Calculated properties

Sc4Zr3O12 [P-1], (20-1) surface by r2SCAN meta-GGA => surface energy per unit area 1.20 J/m^2
Sn$_3$TeS$_5$ [No. 157] by r²SCAN+rVV10 => modulus of elasticity in shear 20 GPa, Young modulus 49 GPa